DFT results

Crystal; Space group; Case; Functional; Lattice parameter a [Å]; Doped-site bond distance d_avg, averaged over the 6 nearest neighbours [Å]; Volume change per atom [%]
cubic Zr3TiC4; Pm-3m; B atom occupying a C lattice site (next to 6 Zr), 1 of 16 replaced; r2SCAN meta-GGA; 4.645; 2.355; 0.673